Calculated properties

Within optB88-vdW//rev-vdW-DF2, the reaction H2* + Br* → HBr* + H* on Si-terminated TiSi(210) (axes b < c < a) (remark: not checked against measurements) is found to have a reaction energy (each species adsorbed separately) of 1.24 eV.

Within HSE06 on r²SCAN geometries, a Zn atom (neighbours O at 1.93, 1.95, 1.95 and 2.11 Å; nearest metal Zn at 2.75 Å; 3.79 Å from the defect) at an O vacancy (charge +1; the missing O was bonded to 1 Ga and 2 Zn; nearest metals Ga at 1.6 Å, Zn at 1.8 Å, Zn at 2.3 Å, Ga at 3.1 Å and Ga at 3.5 Å) in amorphous Ga-Zn oxide (Ga:Zn = 1:1) (remark: a learned potential made the glass; this form is never the stable one in HSE06) is found to have a net s spin on the atom (in its PAW sphere) of -0.001 electrons, a net p spin on the atom (in its PAW sphere) of -0.001 electrons and a net d spin on the atom (in its PAW sphere) of 0.001 electrons.

the asymmetric 51.7° grain boundary (6 -8 5)/(2 0 -1) (Σ25) in fcc Ir was studied in DFT (r2SCAN), where its excess volume per area equals 0.37 Å and its shortest Ir-Ir distance equals 2.46 Å.

Within hybrid DFT (HSE06), a C dopant on a N site in beta-Si3N4 (minimum-energy configuration at every charge state) (remark: the supercell may bias an open shell's anisotropy; not checked against measurements) is found to have a slope of the formation energy with tensile biaxial strain in the (001) plane (charge 0) of -180 meV/% and a slope of the formation energy with tensile strain under uniaxial stress along [100] (charge 0) of -52 meV/%.

Within r²SCAN+SOC, C15 V2Ta (Fd-3m, #227) (DFT-r2SCAN optimised crystal structure) is found to have a mean Fermi velocity of 2.12 ×10⁵ m/s.

Within ωB97M-V//ωB97X-D3(BJ), dissociative electron ionisation of isolated SnCl2(C2H4) (products: SnCl2, C2H4⁺, 2 e⁻) (remark: not checked against measurements) is found to have a thermochemical threshold energy at 0 K of 10.57 eV.

a two-atom system of uncharged Co and Mo in free space (ΔE = E_pair − ΣE_atom, lowest electronic state identified) was studied in scalar-relativistic LDA (remark: not checked against measurements), where its interaction energy (2 Å apart) equals -3.478 eV.

Within RPBE, an O interstitial in RhSi (Pnma, #62) (remark: not checked against measurements) is found to have a formation energy relative to that of O's most stable site (extreme Rh-rich limit, where a native defect costs no energy) of 1.18 eV, a formation energy relative to that of O's most stable site (extreme Si-rich limit, where a native defect costs no energy) of 2.12 eV and a formation energy relative to that of O's most stable site (chemical potentials midway between their two extremes) of 0.70 eV.

Within DFT (r2SCAN), a Zn atom (bonded to 6 O; 3.81 Å from the defect) at an O vacancy (charge 0; the missing O was bonded to 2 Ga and 1 Zn; nearest metals Ga at 1.1 Å, Zn at 2.1 Å, Ga at 2.8 Å, Ga at 3.0 Å and Ga at 3.2 Å) in amorphous form of InGaZnO4 (remark: not checked against measurements; a learned potential made the glass; with the core hole its sign may differ) is found to have an initial-state Zn 1s binding-energy shift (relative to its element's mean in the defect-free film) of -0.52 eV and an initial-state Zn 1s binding-energy shift (relative to the same atom without the defect) of -0.03 eV.

Within DFT (r2SCAN), an In atom (neighbours O at 2.07, 2.13, 2.14, 2.18 and 2.21 Å; nearest metal In at 3.05 Å; 4.52 Å from the defect) at an O vacancy (charge +1; the missing O was bonded to 2 In and 2 Zn; nearest metals Zn at 2.0 Å, In at 2.1 Å, In at 2.3 Å, Zn at 2.4 Å and In at 3.2 Å) in amorphous In-Ga-Zn-O (In:Ga:Zn = 1:1:2) (remark: a learned potential made the glass; this form is never the stable one in HSE06) is found to have a net s spin on the atom (in its PAW sphere) of 0.004 electrons, a net p spin on the atom (in its PAW sphere) of 0.001 electrons and a net d spin on the atom (in its PAW sphere) of 0.000 electrons.

Within HSE06-D3(BJ)//r²SCAN+rVV10, the reaction Cr(acac)* + Hacac(g) → Cr(acac)2* + H* (on O) at a top Cr atom (originally bonded to 5 O) on clean (01-12) surface of Cr2O3 (surface area of 1.32 nm² per cell) (remark: not checked against measurements; a state may be metastable; crowded by its periodic images) is found to have a reaction energy of the ligand's uptake of -1.51 eV.

Within r²SCAN+rVV10, the reaction B-N + H2 → B-H + H-N of one molecule with one B-N bond in SiBCN glass (H atomic fraction 8%, model stoichiometry Si28B24N54C8H10) (at one 1.44 Å bond picked for a low product, with the attacked B bonded to 2 N and 1 C, and the leaving N to 1 H and 2 B at angles of 104° and 114° to the bond) (remark: this method missed its lab check on reaction energies; the glass is a bond-switching model; this glass's gap and easiest reactions may be those of defects) is found to have a reaction energy (from the free gas and the empty glass, negative if favourable) of -1.55 eV.

the gas-phase dissociation PtCl(CO) → Pt(CO) + Cl was studied in B2GP-PLYP-D3(BJ)//ωB97X-D3(BJ) (remark: not checked against measurements), where its bond dissociation energy at 0 K equals 2.98 eV.

A surface Ru atom (bonded to 6 Al and 4 Ru, and to N and Sn of the adsorbate; 0.2 Å above the adsorbate-free surface's top heavy atom; one of 2 alike) beside intact adsorbed Sn(NMe2)4 on clean (110) surface of RuAl (1.00 nm⁻² coverage) was studied in r²SCAN ΔSCF on r²SCAN+rVV10 geometries (remark: its lab check passed, but had no case like this; partly dissociated, with a bond stretched by over 18%; its calibration, in a metal, may not carry over; at best metastable, as a reacted form is lower), where its core-level Ru 3d5/2 binding energy (from the Fermi level, calibrated to one measured line) equals 279.12 eV.

the reaction Ru(tmm)(CO)3(g) + 2 SiH3Cl(g) → RuSi(s) + SiCl2(g) + 2 C2H4(g) + 3 CO(g) + 2 H2(g) (tmm: trimethylenemethane) was studied in ωB97M(2) with measured sublimation enthalpies and rev-vdW-DF2's formation energy of the solid (remark: the same calculation in ωB97M-V missed its lab check), where its reaction enthalpy at 298 K equals 2.20 eV.

Within r²SCAN+rVV10, polar orthorhombic (Pca21) HfO2 with Ca on 3.12% of the cation sites and compensating vacancies on 1.56% of the O sites (clamped to the polar phase's (001) plane at -1% biaxial strain, in its own lowest orientation, one quasi-random Hf31CaO63 cell) is found to have a volume per cation site of 32.83 Å³ and a mean in-plane stress (positive if tensile) of -4.9 GPa.